Sn<sub>2</sub>Ga<sub>2</sub>Ca<sub>3</sub>GeO<sub>12</sub> (I4<sub>1</sub>/acd), (100) surface plane | r2SCAN meta-GGA (remark: may be polar) | surface energy γ 1.62 J/m²
SnMgSr (Pnma), (101) surface plane | r2SCAN meta-GGA | surface energy γ 0.67 J/m²
NdCsO<sub>2</sub> (P6<sub>3</sub>/mmc), (0001) surface plane | r2SCAN meta-GGA (remark: may be polar) | surface energy γ 1.56 J/m²
Pd<sub>13</sub>Te<sub>3</sub> (Fd-3m), (100) surface plane | r2SCAN meta-GGA (remark: perhaps lowered by a distortion) | surface energy γ 1.19 J/m²
Bi3TiNbO9 (P21), (110) surface | r²SCAN+rVV10 | surface energy γ 1.09 J/m²
In<sub>2</sub>Zn<sub>5</sub>Te<sub>8</sub> (C2), (130) surface plane | r²SCAN+rVV10 | surface energy γ 0.45 J/m²
GeAsTe<sub>3</sub> (P2<sub>1</sub>/m), (10-2) surface plane | r²SCAN+rVV10 | surface energy γ 0.29 J/m²
Mg<sub>3</sub>Te<sub>2</sub>S (Cc), (010) surface plane | r²SCAN+rVV10 | surface energy γ 0.54 J/m²
PbSiO<sub>4</sub> (I-4), (121) surface plane | r2SCAN meta-GGA (remark: may be polar) | surface energy γ 0.61 J/m²
NiY<sub>4</sub>S<sub>3</sub> (R-3m), (01-18) surface plane | r2SCAN meta-GGA | surface energy γ 0.79 J/m²
Au<sub>3</sub>NiSc<sub>4</sub> (P4/mmm), (110) surface plane, NM calculation | r2SCAN meta-GGA | surface energy γ 1.22 J/m²
Sc4TiN5 (I4/mmm), (112) surface | r2SCAN meta-GGA | surface energy γ 1.65 J/m²